First-principles data

* orthorhombic Na4Mn4PAs3 (Pmm2), spins alternating (100) planes: optB88-vdW (remark: doubtful: the gap is so narrow that the bands may be crossed or inverted) theoretical band gap 0.13 eV
* molybdenum(IV) selenide (MoSe2), 2D sheet: HSE06@PBE theoretical direct band gap 2.087 eV